With PET-MAD-S 1.6 (machine-learned potential), we obtain for Nb3Au (Pm-3n) an E$_{f}$ of -0.1 eV/atom.
Calculations on Th2N2BrCl (P21/m) (2 + 2 superlattice) with r²SCAN+SOC yield an E$_{f}$ of -2.4 eV/atom.
With PET-OMat-S (machine-learned potential), we obtain for Sc2In2AlGaN6 (Cm) (1 + 1 superlattice) an E$_{f}$ of -0.9 eV/atom.
Calculations on ordered PdSi$_{0.5}$Ge$_{0.5}$ (P2$_{1}$/c) (2 + 2 superlattice) with DFT-r2SCAN yield an E$_{f}$ of -0.5 eV/atom.
Calculations on Ta$_{2}$NbC$_{3}$ (P$\bar{6}$2m) with DFT-PBEsol yield an E$_{f}$ of -0.2 eV/atom.
Calculations on Ga2AlInN2As2 (P3m1) (1 + 1 superlattice) with DFT-PBE yield an E$_{f}$ of 0.0 eV/atom.
Calculations on CuLiO6Ta2 (R32, no. 155) (1 + 1 superlattice) with SevenNet-0+D3(BJ) (machine-learned potential) yield an E$_{f}$ of -2.4 eV/atom.
With SevenNet-0 (machine-learned potential), we obtain for ScRu$_{3}$C (Pm$\bar{3}$m) an E$_{f}$ of -0.3 eV/atom.
With WC, we obtain for ordered PtGe$_{0.5}$Si$_{0.5}$ (Pmn2$_{1}$) (remark: doubtful: it includes the strain energy of another functional's geometry) an E$_{f}$ of -0.6 eV/atom.
Calculations on CuNiInSb (P21) (2 + 2 superlattice) with DFT-PBEsol yield an E$_{f}$ of 0.0 eV/atom.
Calculations on MnFeCo$_{2}$Pt$_{2}$Ni$_{2}$ (Pmmm) (2 + 2 superlattice) with PET-OMat-S (machine-learned potential) yield an E$_{f}$ of -0.2 eV/atom.
With DFT-r2SCAN, we obtain for Y$_{2}$Au$_{2}$SnGe (P3m1) (2 + 2 superlattice) an E$_{f}$ of -0.9 eV/atom.